First-principles data

According to r2SCAN+D3(BJ), an ultrathin sheet of Lu2SnCl2 (P-3m1) (number of layers: 1) has a ΔEf of -1.58 eV/atom.
According to r2SCAN+D3(BJ)-ATM, SrTa2O6 (P-31m) has a ΔEf of -3.28 eV/atom.
According to DFT (LDA), IrCu3 (R-3m) (remark: doubtful: it includes the strain energy of another functional's geometry) has a ΔEf of 0.09 eV/atom.
According to DFT-r2SCAN, Au4Ag3 (Immm) has a ΔEf of -0.07 eV/atom.
At the vdW-DF3-opt2 level, Sb4SeSTe4 (Pm) shows a ΔEf of -0.15 eV/atom.
At the DFT-PBEsol level, Fe8Co (I4/mmm) shows a ΔEf of 0.00 eV/atom.
At the PET-MAD-S 1.6 (machine-learned potential) level, an ultrathin sheet of Pd5BiSe2 (I4/mmm) (number of layers: 1) (remark: doubtful: it includes the strain energy of another functional's geometry) shows a ΔEf of -0.24 eV/atom.
At the optB88-vdW level, an ultrathin sheet of MoReS4 (Pc) (number of layers: 1) shows a ΔEf of -0.74 eV/atom.
According to SevenNet-l3i5+D3(BJ) (machine-learned potential), Al2TaNbO8 (Cm) has a ΔEf of -2.87 eV/atom.
According to SG4, Nb4BC (Fdd2) (remark: doubtful: it includes the strain energy of another functional's geometry) has a ΔEf of -0.44 eV/atom.
At the TM level, Ca2N2S (C2/c) (remark: doubtful: it includes the strain energy of another functional's geometry) shows a ΔEf of -1.20 eV/atom.
At the DFT-PBEsol level, HfNbCSn (P63mc) shows a ΔEf of -0.68 eV/atom.
At the SevenNet-l3i5+D3(BJ) (machine-learned potential) level, Sb2ScAlO6 (R3m) shows a ΔEf of -2.28 eV/atom.
According to DFT-PBEsol, RhAsS (P213) has a ΔEf of -0.71 eV/atom.
According to vdW-DF-C09, Zr2Se3Te (C2/m) (remark: doubtful: it includes the strain energy of another functional's geometry) has a ΔEf of -1.29 eV/atom.
At the DFT-PBEsol level, Sc10HfZrAg8 (I4/mmm) shows a ΔEf of -0.23 eV/atom.